First-principles data

Ti2Ni2Ga (space group P42/mnm) was studied in DFT (r2SCAN), where its average net Bader charge per Ti atom equals 1.38 e, its average net Bader charge per Ni atom equals -1.17 e and its average net Bader charge per Ga atom equals -0.42 e.
Within r2SCAN+rVV10, Rb4AuICl2 (space group P2/m) is found to have an E(VB) − E(VB−1) of 0.71 eV.